DFT results

DFT (r2SCAN) gives MgNi₂Zn (P4/mmm) a Ni quadrupolar coupling constant CQ (absolute value) of 7.62 MHz, a highest Ni NQR frequency of 4.08 MHz, an EFG Vzz (Zn) of -0.54 ×10²¹ V/m², a Zn quadrupolar asymmetry parameter ηQ of 0.00, a Zn quadrupolar coupling constant CQ (absolute value) of 1.59 MHz and a highest Zn NQR frequency of 0.476 MHz. DFT (r2SCAN) gives LuCuAl (P-62m) an Al quadrupolar coupling constant CQ (absolute value) of 1.89 MHz and a highest Al NQR frequency of 0.567 MHz.